We ran HSE06 hybrid DFT on Sc incorporated on the Sn sublattice in kesterite-type Cu2ZnSnSe4 (site fraction 1/5) (remark: doubtful: it includes the strain energy of another functional's geometry) and found that its ΔE_sub is -2.19 eV.
When ordered Hf4.5Ti1.5Ga2N (No. 107) is calculated with PET-OMAD-S (machine-learned potential), the ΔE_f is -0.66 eV atom⁻¹.
We ran r2SCAN meta-GGA on the (10-11) surface of Sc3Zr2N4 (R-3m) (8.3 Å film) and found that its average nearest-neighbour interatomic distance is 2.124 Å, its film thickness (nucleus to nucleus) is 7.513 Å and its min. internuclear distance is 1.963 Å.
We ran HSEsol on the (11-20) surface of CaTlSbCl6 (P312) (7.0 Å film) and found that its calculated energy band gap is 4.23 eV.
When a neutral missing Gd atom (site 1 of 2) in Gd2V2O7 (No. 2) (44 atoms per supercell) is calculated with r2SCAN meta-GGA (remark: not the ground state), the calculated largest E_g near the Fermi energy is 2.372 eV and the calculated E_LUMO − E_HOMO is 0.032 eV.
We ran HSE06 hybrid DFT on a (010)-oriented FeCo3Pd3 surface (No. 44) (thickness t = 7.1 Å) and found that its total magnetic moment per atom is 1.50 Bohr magnetons per atom.
We ran r²SCAN+SOC on Sn incorporated on the Al sublattice in Pt3Al (No. 127) (site fraction 1/8) and found that its DOS near E_F (about ±0.4 eV) is 0.500 states/eV per atom.
When a (010)-oriented BaMgF4 surface (No. 63) (thickness t = 21.6 Å) is calculated with HSE06 hybrid DFT, the EA is 0.98 eV.
When Mn incorporated on the Co sublattice in FeCoNiAl (No. 216) (site fraction 1/8) is calculated with DFT-LDA (remark: doubtful: it includes the strain energy of another functional's geometry), the ΔE_sub is 0.59 eV.
When Nb2V3Al (P63/mmc) is calculated with GGA-PBEsol, the V/N is 14.8 A^3/atom.
When a (11-20)-oriented hexagonal TaB2 surface (thickness t = 6.2 Å) is calculated with DFT-LDA, the DOS near E_F (about ±0.2 eV) is 0.227 states/eV per atom.
We ran LDA+SOC on Pt5Al (P4/mmm) (remark: doubtful: it includes the strain energy of another functional's geometry) and found that its ΔE_f is -0.36 eV atom⁻¹.
When Ga incorporated on the In sublattice (11-fold site) in Ni4Ag3In3 (No. 164) (site fraction 1/9) is calculated with GGA-PBEsol, the DOS near E_F (about ±0.4 eV) is 0.571 states/eV per atom.
We ran r2SCAN meta-GGA on Ba9Bi2AsO3 (No. 164) and found that its V/N is 31.4 A^3/atom.
We ran HSE06 hybrid DFT on a film with its surfaces parallel to the (001) planes of AgFeO2 (~10 Å thick, indexed on the ordered crystal's axes) (remark: doubtful: the run may have ended in a false, metastable or unconverged electronic or spin state) and found that its total magnetic moment per atom is 0.50 Bohr magnetons per atom.
When Zr2TiVS8 (P-3m1) is calculated with PBEsol+SOC, the maximum atom-resolved spin moment is 1.115 Bohr magnetons and the magnitude of the largest atomic orbital magnetic moment is 0.010 Bohr magnetons.